Calculated properties

r²SCAN gives Cd at the Hf position in monoclinic HfO2 (P21/c, monoclinic) (M_tot = 0 μ_B at q = 0, M_tot = 1 μ_B at q = -1) (remark: one charge is never the lowest (negative U); from an extrapolated curve; such values missed their lab check) a relaxation energy (charge 0, from the geometry of charge -1) of 1.56 eV.
HISS predicts that Si at the Ga position complexed with a N vacancy in wurtzite GaN (spin state with total moment 1 μB for defect charge +3 and 0 μB for defect charge +2, metastable form of the defect at charge +2) (remark: one charge is never the lowest (negative U); the pair isn't bound at some charges; such values missed their lab check) has a relaxation energy (charge +3, from the geometry of charge +2) of 1.03 eV, a Huang Rhys factor (charge +3, from the geometry of charge +2) of 41, an effective phonon energy (charge +3, along the +3/+2 configuration coordinate) of 23 meV, a relaxation energy (charge +2, from the geometry of charge +3) of 1.09 eV, a Huang Rhys factor (charge +2, from the geometry of charge +3) of 39 and an effective phonon energy (charge +2, along the +3/+2 configuration coordinate) of 25 meV.
HSE predicts that substitutional Cl in diamond cubic Si (Fd-3m, cubic) (remark: unreliable, as a larger cell changes the relaxation energy greatly) has a relaxation energy (hole capture at charge 0) of 0.23 eV and a mean phonon energy (hole capture at charge 0) of 28 meV.
HSE gives Os at the Si position in α-quartz SiO2 (P3221, trigonal) (M_tot = 2 μ_B at q = -2, M_tot = 3 μ_B at q = -3) (remark: a lower electronic state was found; an unsure charge correction; such values missed their lab check) a relaxation energy (charge -2, from the geometry of charge -3) of 1.48 eV, a Huang Rhys factor (charge -2, from the geometry of charge -3) of 47, an effective phonon energy (charge -2, along the -2/-3 configuration coordinate) of 26 meV, a relaxation energy (charge -3, from the geometry of charge -2) of 1.53 eV, a Huang Rhys factor (charge -3, from the geometry of charge -2) of 52 and an effective phonon energy (charge -3, along the -2/-3 configuration coordinate) of 25 meV.